Computed values

At the r²SCAN+rVV10 level, Cl2 adsorbate on a bare m-ZrO2(-111) slab (molecular adsorption, coverage 0.75 nm⁻²) (remark: at best metastable, as a reacted form is lower in r2SCAN+rVV10) shows a shortest bond from adsorbate Cl to surface Zr of 2.68 angstrom and a largest adsorption-induced change in Cl-Cl bond length of 0.081 angstrom.